r²SCAN on HSE06 geometries predicts that Zn$_{Al}$–C$_{O}$ in sapphire (Al$_{2}$O$_{3}$) (charge 0, spin 1/2, about C1 symmetry, nucleus: O with 4 Al at 1.83 to 1.98 Å, 2.5 Å from the atom with the most spin) (remark: this charge is never the stable one) has a ¹⁷O quadrupolar coupling constant C$_{Q}$ of 2.54 MHz and a local spin population from Voronoi analysis of 0.056 electrons.